Computed values

HgAsP (Pmma), 1 + 1 superlattice by PBEsol -> mean distance from As to its 3 nearest neighbours 2.432 Å